According to RPBE//rev-vdW-DF2, the reaction Rh(hfac)(CO)2(g) + 10/3 O3(g) + 5/2 H2(g) → Rh(s) + 7 CO2(g) + 6 HF(g) (hfac: hexafluoroacetylacetonate) (remark: this method missed its lab check, putting depositions too far uphill) has an electronic reaction energy of -29.95 eV, a reaction free energy with each gas at 1 bar (200 °C) of -33.85 eV, a reaction free energy with each gas at 1 bar (300 °C) of -34.74 eV and a reaction free energy with each gas at 1 bar (400 °C) of -35.61 eV.